Calculated properties

Task: estimate the ωB97M-V//ωB97X-D3(BJ) result for gaseous WMe (name: methyltungsten).
Answer: multiplicity of the most stable spin state 6

Task: estimate the harmonic transition-state theory on RPBE//rev-vdW-DF2 result for the reaction AlCl* + H* → Al* + HCl* on Al-terminated RuAl(100) (remark: the path may rise further; only an estimate, as no saddle converged).
Answer: lg(k$_f$/s⁻¹) at 200 °C, site-normalised, unit coverages -3.0, lg(k$_f$/s⁻¹) at 300 °C, site-normalised, unit coverages 0.0 and lg(k$_f$/s⁻¹) at 400 °C, site-normalised, unit coverages 2.2

Task: estimate the HSE06 (relaxed in HSE06) result for oxygen vacancy in amorphous In–Ga–Zn–O (In:Ga:Zn = 4:1:1) (independent structural model 3 with 174 atoms) (remark: a learned potential made the glass; not checked against measurements).
Answer: percolation barrier for migration, referenced to the deepest site, charge +2 1.04 eV

Q: What does optB88-vdW//r2SCAN+rVV10 give for the reaction Hthd → thd* + H* (by O-H scission; Hthd = 2,2,6,6-tetramethyl-3,5-heptanedione (enol)) on bare tungsten(110) (1.48 nm² supercell) (remark: not checked against measurements)?
A: The reaction energy from the separated reactants to the adsorbed products, with the surface annealed is -3.95 eV.

Task: estimate the ωB97M-V//ωB97X-D3(BJ) result for the gas-phase dissociation ZrCl3Br⁺ → ZrCl3 + Br⁺ (remark: not checked against measurements).
Answer: energy change on dissociation at 0 K 5.03 eV

Task: estimate the r2SCAN+rVV10 result for Mg-Ti co-doped wurtzite Al$_{0.67}$Sc$_{0.33}$N with 2.08% Mg and 2.08% Ti on the cation sites (0 GPa, Al$_{30}$Sc$_{16}$TiMgN$_{48}$ quasirandom supercell, single configuration, one polar domain) (remark: not checked against measurements).
Answer: e$_{33}$ 2.64 C/m2, e$_{31}$ -0.73 C/m2, e$_{15}$ -0.23 C/m2 and effective e$_{31}$ of a clamped film -2.52 C/m2

Task: estimate the rev-vdW-DF2 result for the reaction MoCpN* → MoN* + (Cp)* on Mo(110).
Answer: Mo-C bond length in the transition state (breaking bond) 3.71 angstrom, ν‡ (magnitude of the imaginary frequency, fixed slab) 76 cm^-1, net atomic Bader charges summed over the adsorbate in the transition state -1.85 e and ZPE(TS) − ZPE(reactant state) 0.00 eV

Q: What does scalar-relativistic r2SCAN give for the Tc + In system (two neutral atoms in free space) (minimum-energy electronic state among those found)?
A: The highest occupied molecular orbital (HOMO) energy at r = 2.4 Å is -4.04 eV.

Task: estimate the r2SCAN+rVV10 result for the reaction Zn* + F* + SiBr4(g) → ZnBr* + SiFBr3(g) at a top Zn atom (originally bonded to 4 F and 1 O) on fluorinated w-ZnO(10$\bar{1}$0) (11.9 F/nm²) (1.34 nm² surface cell) (remark: not checked against measurements; the surface is metastable, as it has a lower form).
Answer: reaction energy of the ligand's uptake -1.32 eV

Q: What does r2SCAN give for interstitial Li in TiSi2 (Fddd)?
A: The net Bader charge of lithium is 0.74 e, the Li magnetic moment is 0.0 μB, the relaxation volume is 12.7 Å3, the closest Li-Si contact is 2.04 angstrom and the closest Li-Ti contact is 2.53 angstrom.

Q: What does transition-state theory on HSE06-D3(BJ)//r2SCAN+rVV10 give for MoF6 adsorbed on amorphous Si$_2$N$_2$O (1.7 NH$_2$/nm², 3.4 OH/nm², 3.4 NH/nm²) (in-plane cell area 1.18 nm², pressure of the gas 10 Pa) (remark: not checked against measurements; includes a surface proton's move; one patch of a glass that a learned potential made; the slab has a lower form)?
A: The log₁₀ of the equilibrium fractional surface coverage of the undissociated molecule at 250 °C, reactions excluded is -3.6.

Q: What does optB88-vdW//rev-vdW-DF2 give for the reaction Ru(chd)(CO)3* → Ru(CO)3* + chd* on Ru(0001) precovered with 10.1 H per nm² (1.59 nm² cell, chd: 1,3-cyclohexadiene) (remark: the same calculation in rev-vdW-DF2 missed its lab check on clean surfaces' barriers; the barrier may be too high, as the path starts above the reactants' lowest state; the search may have missed a lower arrangement of the layer; only an estimate, as no saddle converged)?
A: The reaction barrier measured from the adsorbed reactant is 1.48 eV and the TS energy vs. gas-phase reactant is -1.37 eV.

Q: What does RPBE on r2SCAN geometries give for Rh at an Ta site in a-TaB$_2$ (averaged over sites) (remark: not checked against measurements; a learned potential made the glass; sites were chosen for an easy hop of the host's atom)?
A: The energy barrier for hopping into an adjacent Ta vacancy is 0.56 eV.

Task: estimate the r2SCAN on r2SCAN+rVV10 geometries result for a C atom (bonded to 3 H and N; one of 6 alike) of intact adsorbed ZrCp(NMe2)3 on pristine p(2×2)-reconstructed Si(100) with buckled dimers (adsorbed at a surface density of 0.85 × 10¹⁴ per cm²) (remark: partly dissociated, with a bond stretched by over 18%).
Answer: ground-state QTAIM charge of C 0.41 e, C Bader charge (core-hole state, incl. hole charge) -0.76 e, core-hole-induced increase in the adsorbate's Bader electron count (overestimates CT) 0.28 and CLS_max − CLS_min for C 1s over like atoms (initial state) 0.53 eV

Q: What does PBE0-D3(BJ)//ωB97X-D3(BJ) give for SiH(NH$_2$)$_2$⁻ formation by electron attachment to gas-phase SiH$_2$(NH$_2$)$_2$ with loss of a neutral hydrogen atom (remark: not checked against measurements)?
A: The minimum energy thermochemically required for the reaction at 0 K is 3.07 eV.

Q: What does r2SCAN-D4//ωB97X-D3(BJ) give for the gas-phase dissociative electron attachment e⁻ + OSiMe3 → SiMe3⁻ + O (parent molecule: trimethylsiloxyl radical) (remark: not checked against measurements)?
A: The minimum energy thermochemically required for the reaction at 0 K is 4.32 eV.

Task: estimate the r2SCAN+rVV10 result for Pca2₁ Hf$_{0.5}$Zr$_{0.5}$O$_2$ with La on 12.5% and W on 6.25% of the cation sites (no applied stress, one SQS realization with cell contents Hf$_{13}$Zr$_{13}$La$_4$W$_2$O$_{64}$).
Answer: mass per unit volume 8.059 g cm⁻³ and effective polar phonon frequency 267 cm^-1

Q: What does PBEsol give for Mg hopping between interstitial positions in diamond (carbon) (path: the lowest for long-range travel, charge +2) (remark: the same calculation in r2SCAN missed its lab check)?
A: The migration volume (positive if pressure raises the barrier) is 1.3 Å3, the strain derivative of the migration barrier for biaxial strain in the (001) plane (tensile positive) is -64 meV/%, the minimum strain derivative of the migration barrier over orientations, uniaxial stress along [110] (tensile strain positive) is -169 meV/% and the (∂E$_m$/∂ε)_max over orientations, uniaxial stress along [110], tension positive is 105 meV/%.

Q: What does r2SCAN give for an O atom (bonded to 1 In and 3 Zn at 1.99 to 2.11 Å) in amorphous InZnO_x (In/Zn = 1/2) (non-defective cell, melt-quench realization 1) (remark: such values missed their lab check; a learned potential made the glass)?
A: The oxygen-17 quadrupolar coupling C_Q is 2.79 MHz and the η$_Q$ is 0.82.

Q: What does ωB97M-V//ωB97X-D3(BJ) give for the gas-phase dissociative electron attachment e⁻ + AlMe2(OH) → AlMe2⁻ + OH (remark: not checked against measurements)?
A: The minimum energy thermochemically required for the reaction at 0 K is 4.75 eV.

Q: What does HSE06 give for Ba1 Ru3 Sn6 (Cmcm) (after r2SCAN structural relaxation, unit cell with c < a < b)?
A: The (ρ₀λ)_a, constant mean free path is 39.4 ×10⁻¹⁶ Ω m², the ρλ along the b axis at constant λ is 308 ×10⁻¹⁶ Ω m², the c-axis ρ₀λ figure of merit in the constant-mean-free-path approximation is 19.6 ×10⁻¹⁶ Ω m² and the ratio λ/⟨σ⟩ of mean free path to direction-averaged conductivity (constant λ) is 37.7 ×10⁻¹⁶ Ω m².

Task: estimate the rev-vdW-DF2//r2SCAN+rVV10 result for the reaction Al(CH3)3(g) + H* → Al(CH3)2* + CH4(g) (exchange with a surface group; the molecule's C atom bonds to the surface group's H atom, and the rest of the molecule stays on the surface) at a surface N adatom on H-covered GaN(0001) surface with (2×2) periodicity and N adatoms (1.05 nm² surface cell) (remark: not checked against measurements).
Answer: adsorption energy of the reactant before it reacts (negative values mean binding) -0.80 eV, energy of the separated products relative to the separated reactants -1.21 eV, product-complex energy relative to the separated reactants (products adsorbed, not yet desorbed) -1.43 eV and desorption energy of the gaseous product 0.21 eV

Task: estimate the ωB97M-V//ωB97X-D3(BJ) result for gaseous Ni(EtCp)(OH) (name: (ethylcyclopentadienyl)(hydroxo)nickel) (remark: not checked against measurements; spin-contaminated).
Answer: first vertical ionization energy 8.05 eV and adiabatic ionization potential 7.80 eV

Task: estimate the r2SCAN+rVV10 result for the etch reaction SnF4(s) + H(Me2amd)(g) → SnF3(Me2amd)(g) + HF(g) (Me2amd = N,N'-dimethylacetamidinate) of bulk SnF4 (I4/mmm).
Answer: overall ΔE per removed atom 1.46 eV